Computed values

a C vacancy near the interface of SiO2 on the polar faces of 4H-SiC (model 3), 6.4 Å into the 4H-SiC from interface 1, the Si face, (0001), of 4H-SiC against SiO2, at a site bonded to 4 Si by DFT-HSE06 (remark: one site in one model; this method missed its lab check) → defect level (+1/0) above EV of a-SiO2 4.04 eV, depth of the (+1/0) defect level below the conduction band edge of amorphous SiO2 3.44 eV, trap energy ET − EV for the 0/-1 transition, with EV of 4H-SiC 2.72 eV, EC − E(0/-1) for 4H-SiC 0.42 eV, defect level (0/-1) above EV of a-SiO2 5.15 eV, depth of the (0/-1) defect level below the conduction band edge of amorphous SiO2 2.32 eV
V_Si defect in the near-interface region of SiO2-on-Si0.75Ge0.25(110) with Si0.75Ge0.25 pseudomorphically strained to Si, depth in Si0.75Ge0.25 = 8.5 Å relative to interface 2, first-shell neighbours 1×Ge, 3×Si by DFT-HSE06 (remark: one site in one model; a nearby site is lower; a lower state of another sort isn't counted; this method missed its lab check) → defect level (-1/-2) above EV of a-SiO2 4.72 eV, depth of the (-1/-2) defect level below the conduction band edge of amorphous SiO2 2.75 eV